Computed values

The (101̄0) surface plane of Al₃Cu₃Ni₂ (P6̄2m) (film thickness 11.2 Å) was studied in HSEsol, where its calculated band-gap energy equals 0.00 eV.
Al₁₅In₈GeP₂₄ (R3) was studied in SOGGA, where its calculated maximum bandgap in the neighbourhood of the Fermi energy equals 1.119 eV and its calculated HOMO-LUMO gap equals 0.000 eV.
The (001) surface plane of ZrPbO₃ (P2₁/c) (film thickness 11.3 Å) was studied in HSE, where its conduction band minimum below the vacuum level equals 2.11 eV.
Within rSCAN, the (010) surface plane of Zr₂Sc₂O₇ (C2/m) (film thickness 13.3 Å) is found to have a calculated band-gap energy of 4.33 eV.
LaIrAuAl5 (Imm2) was studied in PET-OMAD-S (machine-learned potential), where its formation energy per atom equals -0.65 eV per atom.
Al_Ge (site 12 of 12) in SnGe₁₂Si₃ (Pm) (substituted fraction x = 1/24) was studied in PET-OMat-S (machine-learned potential), where its substitution energy E_sub equals 0.43 eV.
Within LDA, the (112̄0) surface plane of InAgSe₂ (P3m1) (film thickness 4.3 Å) is found to have a conduction band minimum below the vacuum level of 4.18 eV.
Neutral V_Pb in Pb₂Cs₂STe₂ (C2/m) (28-atom cell, chemical potentials of the pure elements) was studied in r²SCAN, where its defect formation enthalpy ΔHf equals 1.13 eV.
The (001) surface plane of InAg₃La₃ (P1̄) (film thickness 14.6 Å) was studied in vdW-DF, where its work function equals 2.56 eV.
Ga₄PdPtSc₂ (Amm2) was studied in PET-OMAD-S (machine-learned potential), where its frequency of the lowest Γ-point optical mode (negative values denote imaginary frequencies) equals 80.18 cm⁻¹.
Within HSE, Li_Cu (site 1 of 3) in Sn₆Cu₅Co (R3̄) (substituted fraction x = 1/20) is found to have a density of states N(E) averaged over approximately EF ± 0.4 eV of 0.344 states/eV per atom.
Within LDA, a sheet of SnGeS3 (P21/c) (2 layers) is found to have a conduction band minimum below the vacuum level of 3.94 eV.
Within r2SCAN+D3(BJ), Cs_Ba (7-fold site) in VBa₃O₆ (Cmc2₁) (dopant: Cs, 16.7%) (remark: doubtful: the cells may differ in a second way, such as a distortion that only some of them made, so their differences needn't come from the stated change) is found to have a net spin magnetisation per cell of 1 μ_B.
Within optPBE-vdW, neutral In_Pd in InNi₂PdSb (P3m1) (calculated in a cell of 30 atoms) is found to have a density of states N(E) averaged over approximately EF ± 0.4 eV of 0.496 states/eV per atom.
Within HSE, In7AlP8 (Fmm2) is found to have a calculated maximum bandgap in the neighbourhood of the Fermi energy of 1.691 eV and a calculated HOMO-LUMO gap of 1.691 eV.
CrNbS₅ (P2₁/m) was studied in PBEsol+DMFT, where its maximum long-time d-shell magnetic moment in the paramagnetic phase equals 2.885 μ_B and its largest instantaneous d-shell magnetic moment equals 3.166 μ_B.
Neutral V_Pd (site 3 of 3) in Pd₄CaSr₂Sb₃ (P4̄m2) (30-atom cell, chemical potentials of the pure elements) was studied in PET-OMat-S (machine-learned potential), where its defect formation enthalpy ΔHf equals 0.96 eV.
The (010) surface of HfGeO4 (Cmmm) (13.3 Å film) was studied in GGA-PBEsol, where its calculated min. direct gap equals 1.381 eV.
Within r2SCAN+rVV10, PdSrP (P2₁3) is found to have a density of states N(E) averaged over approximately EF ± 0.4 eV of 0.367 states/eV per atom.
Within r²SCAN, the (110) surface plane of ZnIrMnTi (F4̄3m) (film thickness 6.3 Å) (remark: doubtful) is found to have a density of states N(E) averaged over approximately EF ± 0.2 eV of 0.599 states/eV per atom, a spin polarisation in the vicinity of the Fermi level of -24.24 % and a largest atomic spin magnetic moment of 4.104 μ_B.
Within r²SCAN, the (110) surface plane of MnP-type SnPd (film thickness 9.9 Å) is found to have a work function of 4.43 eV.
Within GGA-PBEsol, neutral V_Zn in AlZn₃Sc₂ (P6₃/mmc) (calculated in a cell of 36 atoms) is found to have a density of states N(E) averaged over approximately EF ± 0.4 eV of 0.808 states/eV per atom.
Neutral Cu_P (10-fold site) in Cu₂RbCs₃P₂ (Pm) (calculated in a cell of 32 atoms) was studied in r2SCAN+D4, where its calculated maximum bandgap in the neighbourhood of the Fermi energy equals 0.501 eV and its calculated HOMO-LUMO gap equals 0.501 eV.
Sn₄Pb₄Se₃Te₅ (Cm) was studied in HSE, where its calculated maximum bandgap in the neighbourhood of the Fermi energy equals 0.568 eV and its calculated HOMO-LUMO gap equals 0.568 eV.
The (001) surface plane of CuKS (Pnma) (film thickness 15.5 Å) was studied in PBEsol+D3 (remark: doubtful: it includes the strain energy of another functional's geometry), where its surface energy per unit area equals 0.50 J/m^2.
Sr substituting for Pb in β-PbO2 (P42/mnm) (1 in 8) was studied in r²SCAN, where its net spin magnetisation per cell equals 2.074 μ_B and its largest atomic spin magnetic moment equals 0.534 μ_B.
Sr_Ca in TiCaF₆ (C2/m) (substituted fraction x = 1/4) was studied in WC (remark: doubtful: it relaxed to a cell whose proportions differ from the given one's by over 8%), where its substitution energy E_sub equals -0.62 eV.
Within r2SCAN+rVV10, Ti_Ta (site 1 of 4) in Nb₂Ta₈C₅ (P1̄) (substituted fraction x = 1/16) (remark: doubtful: it includes the strain energy of another functional's geometry) is found to have a substitution energy E_sub of -0.22 eV.
Neutral Liᵢ in HgRbCsF₆ (P3m1) (27-atom cell, chemical potentials of the pure elements) was studied in r²SCAN (remark: doubtful), where its defect formation enthalpy ΔHf equals -5.49 eV.
Cs₂SiH₆ (P3̄m1) was studied in r²SCAN, where its formation energy per atom equals -0.26 eV per atom.
The (010) surface of Cu2ZnSiO4 (C2/m) (7.0 Å film) was studied in HSE, where its calculated min. direct gap equals 2.350 eV.
Within HISS+SOC, MgK₂GeS₄ (C2) is found to have a calculated min. direct gap of 4.707 eV.